First-principles data

At the rev-vdW-DF2 level, the elementary step C2H5* + * → C2H4* + H* on Ru(10-15) shows a d(C–H) at the transition state for the bond being cleaved of 1.47 Å, an imaginary frequency of the transition state (magnitude, rigid slab) of 783 cm^-1, a net Bader charge of the adsorbate at the transition state of -0.24 e and a ZPVE correction to the forward barrier height of -0.10 eV.
At the rev-vdW-DF2 level, CH3OH_ads → CH2OH_ads + H_ads on silicon-terminated Mo5Si3(110) shows a d(C–H) at the transition state for the bond being cleaved of 1.55 Å, an imaginary frequency of the transition state (magnitude, rigid slab) of 908 cm^-1, a net Bader charge of the adsorbate at the transition state of -0.33 e and a ZPVE correction to the forward barrier height of -0.16 eV.
At the rev-vdW-DF2 level, *CH2CHCH → *CH2CCH + *H on the Al/Rh-terminated RhAl(110) facet shows a d(C–H) at the transition state for the bond being cleaved of 1.49 Å, an imaginary frequency of the transition state (magnitude, rigid slab) of 1098 cm^-1, a net Bader charge of the adsorbate at the transition state of -1.27 e and a ZPVE correction to the forward barrier height of -0.16 eV.
According to rev-vdW-DF2, the reaction N(CH3)2* → CH3NCH2* + H* on Mo(111) has a d(C–H) at the transition state for the bond being cleaved of 1.55 Å, an imaginary frequency of the transition state (magnitude, rigid slab) of 946 cm^-1, a net Bader charge of the adsorbate at the transition state of -0.70 e and a ZPVE correction to the forward barrier height of -0.13 eV.